Calculated properties

Pd impurity at the (11-21) symmetric tilt boundary with [1-100] tilt axis in hexagonal close-packed Ru, substituting on the most open Ru site, one solute atom per 0.84 nm²; r2SCAN meta-GGA (remark: this method missed its lab check); segregation energy from a substitutional site in bulk Ru (negative if bound): -0.27 eV